1. (-111) facet of monoclinic HfO2 hydroxylated to 2.3 terminal and 2.3 bridging OH sites per nm², band of the antisymmetric Hf-O stretch of OH bonded to two Hf (mixed with the Hf-F stretch of F bonded to Hf and W; one mode per cell) at the reacting site after the step O-H* + WF6 → O-WF5* + HF, 1.3 nm² per periodic cell: rev-vdW-DF2 (remark: not checked against measurements; other bonds also changed, which the equation doesn't show; the product may have lower forms; less sure, as it couples to atoms that were held) infrared intensity per cell for polarization perpendicular to the surface 5.1 km/mol
2. amorphous In2O3, O atom (bonded to 3 In; 2.79 Å from the defect) at an O vacancy holding two H (charge 0; as two H on metals; the missing O was bonded to 4 In; nearest metals In at 2.1 Å, In at 2.2 Å, In at 2.4 Å, In at 2.9 Å and In at 3.9 Å): DFT-r2SCAN (remark: such values missed their lab check; a learned potential made the glass) ¹⁷O NMR quadrupolar coupling parameter C_Q 5.12 MHz, EFG asymmetry parameter η 0.87
3. gas-phase reaction MoH2Cp2 + Si(NH2)(OSiH3)3 → MoH(NHSi(OSiH3)3)Cp2 + H2, second reactant: a molecular model of an amino group on oxide; surface modeled: silicon oxynitride: r²SCAN-D4//ωB97X-D3(BJ) (remark: not checked against measurements) activation enthalpy at 298 K relative to the separated reactants on the singlet surface 208.8 kJ/mol
4. reaction 1/2 [ScI3]2(g) + 5/2 SiH3CH3(g) → ScSi(s) + 3/2 SiI2(g) + 5/2 H2(g) + 5/2 CH4(g): RPBE//rev-vdW-DF2 (remark: this method missed its lab check, putting depositions too far uphill) ΔE_elec of reaction 2.35 eV, ΔG at 200 °C with each gas at 1 bar 0.37 eV, ΔG at 300 °C with each gas at 1 bar -0.03 eV, ΔG at 400 °C with each gas at 1 bar -0.43 eV
5. amorphous In-Ga-Zn-O (In:Ga:Zn = 1:3:2), O atom (bonded to 2 Ga and 1 Zn; 2.73 Å from the defect) at interstitial H (charge -1; as a hydroxyl; nearest metals Ga at 2.4 Å, Zn at 2.4 Å, In at 2.7 Å, Ga at 3.0 Å and Ga at 3.0 Å): HSE06 on r²SCAN geometries (remark: such values missed their lab check; a learned potential made the glass; metals trap two of the electrons, and in HSE06 such forms are almost never as stable as charge +1) ¹⁷O NMR quadrupolar coupling parameter C_Q -4.59 MHz
6. a-In-Ga-O (cation ratio In:Ga = 1:2), O atom (bonded to 1 In and 2 Ga; 2.92 Å from the defect) at interstitial H (charge +1; as a hydroxyl; nearest metals Ga at 2.5 Å, In at 2.6 Å, Ga at 2.7 Å, Ga at 2.8 Å and In at 3.2 Å): HSE06 on r²SCAN geometries (remark: such values missed their lab check; a learned potential made the glass) ¹⁷O NMR quadrupolar coupling parameter C_Q 5.28 MHz
7. cleavage of the Si-N bond in Si(NH2)F2-N(SiH3)2 (Si3N4 cluster model) by aqueous HF in the presence of H3PO4, associative mechanism, 3 additional explicit waters, preformed etchant complex at 1 mol/L: ωB97M-V/SMD//B3LYP-D4 (remark: this method missed its lab check) electronic energy of the product complex relative to the isolated reactants -142.3 kJ/mol
8. elementary step MoF5* + Si* ⟶ MoF4* + SiF* on Si-precovered Mo(110) at 10.7 Si per nm², slab cell with a surface area of 1.12 nm²: r²SCAN+rVV10//rev-vdW-DF2 (remark: the same calculation in rev-vdW-DF2 missed its lab check on clean surfaces' barriers; a ligand has nearly left the adsorbed molecule; an adsorbed state may be short-lived; the surface itself rearranges; the path may rise further; only an estimate, as no saddle converged) activation energy Ea (reference: reactants adsorbed separately) 1.56 eV
9. α-In2Se3-type Ga2Se2Te QL, atomic order Se-Ga-Te-Ga-Se (bottom first), relaxation started from the polar configuration with the tetrahedral metal site below the octahedral one: PBEsol with spin-orbit coupling (remark: not checked against measurements; rough, as the gap is nearly or fully closed; the polar form is unstable; another form is lower than the polar one) valence-band maximum (VBM) energy referenced to the upper vacuum level, at a fraction 0.11 of the path from Γ to K -4.941 eV, conduction-band minimum E_CBM at fractional position 0.96 along Γ→M, with the vacuum level above set to zero -5.071 eV
10. oxidation of SiH2(OH)-SiH3 (a cluster analogue of silicon) at its Si-Si linkage by H2O2 plus HCl in aqueous media, stepwise oxidation mechanism, with 3 additional explicit waters, etchant as a preformed complex at 1 M: ωB97M-V/SMD//B3LYP-D4 (remark: this method missed its lab check) activation free energy at 25 °C (largest rise from the reactants or any earlier minimum) 93.2 kJ/mol, common logarithm of the transition-state theory (TST) rate per bond per second with 1 molar pre-associated etchant at 25 °C -3.5
11. rutile GeO2 in P42/mnm, Al on Ge's site next to Al on Ge's site, charge -1, spin 1/2, about Cs symmetry, nucleus: O with 2 Ge at 1.85 to 1.87 Å and 1 Al at 1.91 Å, 2.67 Å from the atom with the most spin, mean of 2 alike: DD-PBE0 on HSE06 geometries ¹⁷O hyperfine coupling (Axx + Ayy + Azz)/3 -5.18 MHz, anisotropic ¹⁷O hyperfine coupling constant b (A∥ = a + 2b) -4.88 MHz, ¹⁷O quadrupolar coupling constant CQ 6.89 MHz, atomic spin population (Voronoi partitioning) 0.025 electrons
12. α-gallium sesquioxide, argon interstitial: DFT-r2SCAN (remark: the spin is unsure; a lower state may be missing) number of unpaired electrons per defect of charge +3 1, number of unpaired electrons per defect of charge +2 0.0, number of unpaired electrons per defect of charge 0 0.0, m_loc(Ar), q = +3, PAW-sphere projection 0.01 Bohr magnetons
13. Mg replacing Al near the interface of an amorphous Al2O3 layer on amorphous InGa3Zn2O8, 0.0 Å into the amorphous InGa3Zn2O8 from interface 1, at a site bonded to 5 O, Fermi level at the VBM of amorphous InGa3Zn2O8, against hcp Mg and fcc Al: HISS (remark: one site in one model; a hybrid's energy for a metal is a doubtful reference; not checked against measurements) defect formation energy in charge state +1 2.65 eV, defect formation energy in charge state 0 4.40 eV, defect formation energy in charge state -1 5.56 eV
14. a-In-Ga-O (cation ratio In:Ga = 2:1), O atom (neighbours Ga at 1.85 Å (which has 4 O), In at 2.22 Å (6 O), In at 2.33 Å (6 O), In at 2.38 Å (6 O)), melt-quench model no. 7, without defects: r²SCAN ΔSCF (remark: not checked against measurements; a learned potential made the glass) O 1s binding energy relative to the average for oxygen in the defect-free film 0.54 eV
15. Si-Si scission by OH⁻(aq) (Si model cluster: Si(SiH3)F2-SiH3), 6 added explicit waters, c(etchant) = 1 mol/L, along the associative path: PBE0-D3(BJ)/SMD//B3LYP-D4 (remark: this method missed its lab check; the vibrations don't confirm a saddle) Gibbs free energy of TS2 (Si–Si bond cleavage) relative to the separated reactants at 25 °C -9.3 kJ/mol
16. NH2/H-terminated AlN(10-10) (one NH2 on each surface Al, one H on each surface N), band of the antisymmetric N-H stretch of weakly hydrogen-bonded NH2 bonded to Al (4 modes per cell) at the reacting site before the step N-H* + Hf(NMe2)4 → N-Hf(NMe2)3* + HNMe2, 0.9 nm² per periodic cell: r²SCAN+rVV10 (remark: not checked against measurements) infrared intensity per cell for polarization perpendicular to the surface 1.2 km/mol